First-principles data

TaRhSn (P-62m)
functional: DFT-r2SCAN
theoretical band gap: 0.00 eV

HO2SrV (P4/mmm, No. 123)
functional: DFT-r2SCAN
density: 5.04 g/cm³
energy above competing phases: -46 meV/atom
cohesive energy: 5.18 eV/atom

C2N2S4 (C2, No. 5)
functional: r2SCAN+D4
density: 1.69 g/cm³
energy above competing phases: 431 meV/atom

ordered Rb0.5Li0.5H (P4/nmm, No. 129)
functional: DFT-PBE
density: 2.34 g/cm³
energy above competing phases: 33 meV/atom
cohesive energy: 1.98 eV/atom